Crystal, System, Functional, Remark, Result
a-Al2O3 with an OH site density of 7.2 sites/nm², "reaction OH* + AcOH → OAc* + H2O (AcOH = acetic acid), cell footprint 1.11 nm², gas pressure set to 10 Pa", transition-state theory on rev-vdW-DF2//r2SCAN+rVV10, this method missed its lab check on sticking probabilities; one patch of a glass that a learned potential made; the slab has a lower form; with estimated vibrations, log10 of the reverse rate constant in s⁻¹ (250 °C) 11.9; log10 of the reaction probability per collision (250 °C) 0.0
the gas-phase reaction Nb(NMe2)5 + NH3 → Nb(NH2)(NMe2)4 + HNMe2, -, transition-state theory on PBE0-D3(BJ), not checked against measurements; the barrier from the reactants' complex may be much higher, log10 of the rate per molecule in s⁻¹ under 100 Pa of the co-reactant (200 °C) -1.4; log10 of the rate per molecule in s⁻¹ under 100 Pa of the co-reactant (300 °C) -0.9; log10 of the rate per molecule in s⁻¹ under 100 Pa of the co-reactant (400 °C) -0.5
phosphosilicate glass with one P to eight Si (modelled as Si32P4O74), "one CH4 molecule, at one cell's lowest site, centred 3.27 Å from the nearest atom of the undisturbed glass, closest contact H to O 2.67 Å", r2SCAN on r2SCAN+rVV10 geometries, not checked against measurements; the glass is a bond-switching model, "solution energy (from the free gas, negative if bound) -0.09 eV"
Al(C2H5)2F adsorbed on NiAl(110) exposing both Al and Ni atoms, -, detailed balance with unit sticking on r2SCAN+rVV10//rev-vdW-DF2, the same calculation in rev-vdW-DF2 missed its lab check on binding energies, log10 of the desorption rate constant in s⁻¹ (200 °C) 0.7; log10 of the desorption rate constant in s⁻¹ (300 °C) 3.7; log10 of the desorption rate constant in s⁻¹ (400 °C) 5.8
Zr at the Σ3 (112)[1-10] symmetric tilt grain boundary in fcc Cu, one solute atom per 0.63 nm², DFT-PBEsol, the same calculation in r2SCAN missed its lab check, segregation energy from a substitutional site in bulk Cu (negative if bound) (most stable site) -0.65 eV
(0001) face of bare ruthenium, "ordered monolayer of the phosphonic acid C8H19O3P (R-PO(OH)2 → RPO3* + H2, R = octyl), 3.17 molecules per square nanometre, with 1 in the computational cell", rev-vdW-DF2, this kind of calculation missed its lab check, "monolayer thickness (from the uncoated surface's top atom to the molecules', not counting H) 9.5 Å"
amorphous SiO2 with 4.1 OH per nm², "reaction O-H* + AlMe2(OiPr) → O-AlMe2* + iPrOH (AlMe2(OiPr) = isopropoxodimethylaluminium) at a full inhibitor layer of (dimethylamino)trimethylsilane (bound by SiMe3(NMe2) + H* → SiC3H9* + C2H7N; 2.8 per nm²), 1.45 nm² cell, gas at 10 Pa", transition-state theory on ωB97M-V//r2SCAN+rVV10, not checked against measurements; one patch of a glass that a learned potential made; the slab has a lower form; with estimated vibrations, "log10 of the net rate per site in s⁻¹, ignoring competing reactions (150 °C) -4.1; log10 of the net rate per site in s⁻¹, ignoring competing reactions (250 °C) -4.1; log10 of the net rate per site in s⁻¹, ignoring competing reactions (350 °C) -4.2"
SiO2 on Si0.75Ge0.25(001) strained to the silicon lattice, "Si dangling bond (backed by two Si and one Ge, a model of the Pb1 centre) near the interface, 1.0 Å into the Si0.75Ge0.25 from interface 1, total charge +1, reaction: Si-H + H in a bond of the channel → bare Si + H2", DFT-r2SCAN, one path at one site in one model; an end point may not be fully relaxed; the same calculation in HSE06 missed its lab check, reverse barrier 0.53 eV
hydroxylated (-111)-oriented monoclinic HfO2 surface with 2.3 × 10¹⁴ terminal and 2.3 × 10¹⁴ bridging OH per cm², "band of the bend of OH bonded to two Hf (mixed with the Hf-O stretch of OH bonded to two Hf; the 3rd highest in wavenumber of 3 such; one mode per cell) at the reacting site before the step O-HfCl3* + H2O → O-HfCl2(OH)* + HCl (earlier: HfCl4 binds at O-H and loses Cl as HCl), cell area 1.3 nm²", r2SCAN+rVV10, -, share of the named motion in the band 70 %
one Zn atom on free-standing monolayer 1H-MoS2 with one Mo vacancy, -, r2SCAN+rVV10, this method missed its lab check, "binding energy (at its deepest site, against the free atom, positive if bound) 3.80 eV; energy relative to bulk Zn (at its deepest site) -2.11 eV; energy relative to an adatom on the pristine sheet (at its deepest site) -3.60 eV"
rutile TiO2, "Ag(Ti) defect, total magnetization (μB): 0 for q = -1, 1 for q = -2, metastable minimum for q = -2", DD-r2SCAN, "the spin is unsure; a lower electronic state was found; depends on the cell's size; the host also self-traps holes; such barriers missed their lab check, and real ones can be far lower", classical capture barrier from the configuration-coordinate curves (hole capture at charge -2) 0.03 eV; Marcus capture barrier (hole capture at charge -2) 0.01 eV
gas-phase ion-pair formation e⁻ + ReO3(OMe) → ReO3⁻ + OCH3⁺ (rearranged) + e⁻, -, PBE0-D3(BJ)//ωB97X-D3(BJ), not checked against measurements, thermochemical threshold energy at 0 K 8.09 eV
SiH(NMe2)3 adsorbed on bare Co(0001), "adsorbed as the whole molecule, 1.19 per square nanometre", vdW-DF2, "at best metastable, as a reacted form is lower in r2SCAN+rVV10", shortest bond from adsorbate H to surface Co 1.87 Å
reaction of Al(CH3)3 with SiHCl3 to form Al(SiCl3)(CH3)2 and CH4 in the gas phase, -, PBE0-D3(BJ)//ωB97X-D3(BJ), not checked against measurements, reaction enthalpy at 298 K -26.8 kJ/mol
CoBr2⁺ + Cl + 2e⁻ channel in electron ionization of gaseous CoClBr2, -, B2GP-PLYP-D3(BJ)//ωB97X-D3(BJ), not checked against measurements; a ground state's spin is unsure, thermochemical threshold energy at 0 K 11.83 eV
clean GaN(10-10) surface, surface N atom (bonded to 3 Ga; level with the surface's top heavy atom; one of 6 alike), r2SCAN on r2SCAN+rVV10 geometries, -, "Bader charge of N (ground state) -1.53 e; Bader charge of N (with the core hole, counting its charge) -1.28 e"